We ran PET-OMat-S (machine-learned potential) on a neutral zirconium vacancy in Al2InZr (I-4m2) (36-atom supercell, elemental reference states) and found that its formation energy is 2.62 eV. When the (010) surface of Ba2N2F (C2/c) (4.1 Å film) is calculated with PBEsol, the vacuum work function is 1.39 eV. When a neutral yttrium vacancy in Ga3Ni4Y2Si (P-4m2) (30-atom supercell, elemental reference states) is calculated with PBEsol, the formation energy is 4.49 eV. When TaHf2S5Te (P3m1) is calculated with r2SCAN+D3(BJ), the lattice constant a is 3.582 Å and the c is 18.21 Å. We ran PBEsol on the AlCuPtMn (110) surface (F-43m) (t_film = 8.5 Å) and found that its density of states within about 0.2 eV of the Fermi energy is 0.456 states/eV per atom, its spin polarisation in the vicinity of the Fermi level is -19.93 % and its largest on-site spin moment is 3.907 Bohr magnetons. We ran PET-OMat-S (machine-learned potential) on PrTeCl (P4/nmm) and found that its ΔHf is -1.95 eV per atom. When the Pt2YBa (110) surface (P4/mmm) (t_film = 10.1 Å) is calculated with HSE12, the vacuum work function is 2.41 eV. We ran HSE06 on the IrFe2 (110) surface (C2/m) (t_film = 5.3 Å) and found that its vacuum work function is 4.35 eV. When AgGaSeS (Pc) is calculated with HSE06, the mh* (harmonic average over directions) is 0.439 m₀ and the alloy formation enthalpy from the Pna21 parent compounds AgGaS2 and AgGaSe2 is 4.519 meV/atom. When Ti3CuGa3 (C2/m) is calculated with HSE06, the calculated band gap Eg is 0.00 eV. When the In5Ni2Zr (100) surface (I4/mmm) (t_film = 10.8 Å) is calculated with mBEEF, the vacuum work function is 4.37 eV. When Cu substituting for Pd in Sc2Pd2Ge (C2/c) (1 in 12) is calculated with SevenNet-0 (machine-learned potential), the ΔE_sub is 0.98 eV. When neutral copper on the antimony site (8-fold site) in CuDySb2 (P4/nmm) (32-atom supercell, elemental reference states) is calculated with PBEsol (remark: doubtful), the formation energy is 0.85 eV. We ran HSE06 on the AlCu2Zr5 (100) surface (I4/mmm) (t_film = 6.4 Å) and found that its vacuum work function is 3.69 eV. When a neutral nitrogen vacancy (site 6 of 7) in Al8N7P (Cm) (32-atom supercell, elemental reference states) is calculated with MACE-MPA-0+D3(BJ) (machine-learned potential), the formation energy is 4.22 eV. We ran PBEsol on Al6InSb7 (R3m) and found that its bulk modulus B0 is 52 GPa. We ran r2SCAN+D4 on ordered AlSb0.5P0.5 (P-4m2) (remark: doubtful: it includes the strain energy of another functional's geometry) and found that its alloy formation enthalpy from the F-43m parent compounds AlP and AlSb is 76.77 meV/atom. We ran r²SCAN on wurtzite ZnO (P63mc) and found that its calculated largest gap near EF is 1.225 eV and its calculated E_LUMO − E_HOMO is 1.225 eV. When it is measured, the band gap is 3.2 eV (bulk). When NiCrGe (Cmcm) is calculated with PBEsol+DMFT, the maximum dynamically screened moment of a d shell in the paramagnetic state is 2.446 Bohr magnetons and the max. d-shell μ_inst is 2.997 Bohr magnetons. When the RhLaSi (001) surface (P2_13) (t_film = 12.7 Å) is calculated with rMS-RPBEl, the density of states within about 0.2 eV of the Fermi energy is 0.580 states/eV per atom. We ran PBEsol on the (100) surface of Ti4NiGe3 (I4/mcm) (9.7 Å film) and found that its vacuum work function is 3.89 eV. We ran PBEsol+DMFT on perovskite FeSrO3 and found that its maximum dynamically screened moment of a d shell in the paramagnetic state is 3.705 Bohr magnetons and its max. d-shell μ_inst is 3.872 Bohr magnetons. When Al3Cu2Ca (P6/mmm) is calculated with HSE06, the calculated band gap Eg is 0.00 eV. We ran LAK on germanium replacing boron in NaBC (P6_3/mmc) (site fraction 1/18) (remark: doubtful: it includes the strain energy of another functional's geometry) and found that its ΔE_sub is 3.70 eV.